We ran GGA-PBEsol on CsSnI2Br perovskite (No. 123) (+2% uniaxial deformation along [100], cell otherwise fixed) and found that its mean nearest-neighbour distance is 3.243 Å, its shortest center-to-vertex distance in the I coordination polyhedron is 3.090 Å and its maximum first-shell bond length around iodine is 3.152 Å.

When B3Al3N4P2 (No. 8) is calculated with vdW-DF-C09, the calculated E_g^dir is 1.597 eV.